Simulation summary

- hexagonal BN (P63/mmc, #194), carriers: holes: PBEsol, with HSE06's band energies acoustic-phonon share of the inverse hole mobility 1/μh (nearest 5%) 60 %, m*_DOS,h (HSE06 bands) 6.37 m_0
- monoclinic Al2Ag2Te3S (C2, #5): Boltzmann equation in r²SCAN+rVV10 ratio of coherence conductivity κc to total lattice thermal conductivity κL at 300 K (BTE with the r2SCAN functional) 8.28 %, ratio of largest to smallest principal lattice thermal conductivity at 300 K from the phonon Boltzmann equation at the r²SCAN level 1.39, lattice contribution to the thermal conductivity along the least conducting axis at 300 K, calculated by solving the BTE with the r²SCAN functional 0.77 W m⁻¹ K⁻¹, mean relative phonon linewidth at 300 K (BTE, r2SCAN) 3.15 %, BTE-calculated mean phonon thermal conductivity κph at 300 K using the r²SCAN functional 0.95 W m⁻¹ K⁻¹
- tetragonal Bi4BaTlRb2O12 (P4/mmm, #123): r²SCAN+rVV10 net magnetic moment μ 0.0 Bohr magnetons per atom
- monoclinic Sc3Mg3Na3TeSe8(13-2) surface (Cm, #8): DFT-r2SCAN surface energy σ 0.5 J m⁻²
- Cr2AlB2 (Cmmm): DFT-r2SCAN cell volume per atom 9 Å³ per atom
- orthorhombic HfMgSb2O8 (Cmmm, #65): DFT-r2SCAN bulk elastic modulus 187 GPa
- tetragonal PdLiH2 (P4/mmm, #123): DFT-r2SCAN heat of formation -0.3 eV per atom
- trigonal NbTiCrO6 (P312, #149): r²SCANh largest local moment 2.38 μ_B, saturation magnetization 0.00 T, energy of the lowest non-ferromagnetic order relative to the ferromagnetic state -2 meV per magnetic atom